With PET-OMAD-S (machine-learned potential), we obtain for the Nb$_{2}$CN(100) surface (Imm2) (7.6 Å slab) a surface energy of 3.11 J/m².
With PET-OMAD-S (machine-learned potential), we obtain for the PbCdTe$_{2}$(11$\bar{2}$0) surface (R$\bar{3}$m) (6.6 Å slab) a surface energy of 0.43 J/m².
Calculations on the (11-20) surface of IrPtAl3 (P3m1) (8.4 Å film) with WC (remark: doubtful: it includes the strain energy of another functional's geometry) yield a surface energy of 1.76 J/m².
With DFT-PBE, we obtain for the ordered Ga$_{0.5}$Al$_{0.5}$N(100) surface (Pmn2$_{1}$) (4.8 Å slab) a surface energy of 2.02 J/m².
With SevenNet-0 (machine-learned potential), we obtain for the α-silver gallate(10$\bar{1}$0) surface (R$\bar{3}$m) (3.5 Å slab) a surface energy of 1.41 J/m².
Calculations on the ordered Sr$_{0.5}$Ca$_{0.5}$TiO$_{3}$(100) surface (I$\bar{4}$2m) (10.9 Å slab) with rigid-ion Morse (force field) yield a surface energy of 1.58 J/m².
With DFT-PBEsol, we obtain for the GaAlS$_{3}$(001) surface (C2/m) (20.3 Å slab) a surface energy of 0.68 J/m².
Calculations on the CsRbTiF$_{6}$(11$\bar{2}$0) surface (P3m1) (9.1 Å slab) with DFT-PBEsol yield a surface energy of 0.27 J/m².
With DFT (r2SCAN), we obtain for the AgCu$_{2}$(11$\bar{2}$0) surface (P$\bar{3}$m1) (5.4 Å slab) a surface energy of 1.29 J/m².
Calculations on the (11-20) surface of InAlO3 (R3c) (7.8 Å film) with DFT-PBE yield a surface energy of 1.17 J/m².
With DFT (LDA), we obtain for the ordered Sn$_{0.5}$Si$_{0.5}$O$_{2}$(010) surface (Cmmm) (12.8 Å slab) a surface energy of 1.47 J/m².
With DFT-PBEsol, we obtain for the (100) surface of ruthenium monophosphide (RuP) (Pnma) (11.0 Å slab) a surface energy of 2.48 J/m².